DFT results

compound; symmetry; system; method; remark; result
rhombohedral BiRuF6; R-3, No. 148; Ti_{Ru}, 1 in 4; DFT (LDA); -; "net spin moment of the cell 2 μB; largest spin moment on one atom 0.625 μB"
HgZn2Te3; Cm; neutral Hg vacancy (site 1 of 2), 36-atom cell; OFR2; doubtful; "net spin moment of the cell 0.148 μB; largest spin moment on one atom 0.028 μB"
rhombohedral Cs2Rb2HgBi2; R-3m, No. 166; Sn_{Bi}, 1 in 8; r2SCAN+D3(BJ)-ATM; -; "net spin moment of the cell 1 μB; largest spin moment on one atom 0.220 μB"
beta-Sr2SiO4; -; Cd_{Si}, 1 in 4; TASK; -; "net spin moment of the cell 2 μB; largest spin moment on one atom 0.576 μB"
Mg4Zn3O7; R-3m; Au substituting for Zn (site 2 of 2), 11.1% Au; DFT-PBEsol; -; "net spin moment of the cell 1 μB; largest spin moment on one atom 0.434 μB"
ilmenite CdSnO3; -; Ru_{Sn}, 1 in 8; PBEsol+SOC; -; "net spin moment of the cell 2.055 μB; largest spin moment on one atom 1.451 μB; largest orbital moment on one atom, in size 0.028 μB"
trigonal ordered In0.25Ga0.75P0.5As0.5; P3m1, No. 156; V_{As}⁰ (next to 4 Ga), 32-atom cell; DFT (r2SCAN); doubtful; "net spin moment of the cell 0.450 μB; largest spin moment on one atom 0.057 μB"
CsTlIn2I4; P2/m; neutral Cs vacancy, 32-atom cell; WC; -; "net spin moment of the cell 0.996 μB; largest spin moment on one atom 0.325 μB"
orthorhombic KB2TaO6; Pmn21, No. 31; V_{K}⁰, 40-atom cell; DFT (r2SCAN); -; "net spin moment of the cell 1 μB; largest spin moment on one atom 0.139 μB"
monoclinic Na2Ti6O13; C2/m, No. 12; V_{O}⁰ (site 1 of 7), 42-atom cell; vdW-DF2; -; "net spin moment of the cell 1.999 μB; largest spin moment on one atom 0.477 μB"
ZnWO4; P2/c; Ru substituting for W, 1 in 4; DFT (LDA); -; "net spin moment of the cell 2 μB; largest spin moment on one atom 1.074 μB"
rhombohedral K3YCl6; R-3, No. 148; Cl_{i}⁰, 30-atom cell; DFT (LDA); -; "net spin moment of the cell 1 μB; largest spin moment on one atom 0.451 μB"
monoclinic KNdW2O8; C2/m, No. 12; V_{W}⁰ (4-fold site), 24-atom cell; DFT (r2SCAN); -; "net spin moment of the cell 6 μB; largest spin moment on one atom 2.681 μB"
ilmenite NiTiO3; R-3; Pt substituting for Ni, 1 in 8; DFT (r2SCAN); not the ground state; "net spin moment of the cell 14 μB; largest spin moment on one atom 1.661 μB"
rhombohedral LaY3O6; R3, No. 146; V_{La}⁰, 70-atom cell; TASK; -; "net spin moment of the cell 3.001 μB; largest spin moment on one atom 0.588 μB"
LiLa2FeO6; R-3; Ru substituting for Li, 1 in 4; DFT-PBEsol; "not the ground state; doubtful"; "net spin moment of the cell 11 μB; largest spin moment on one atom 2.802 μB"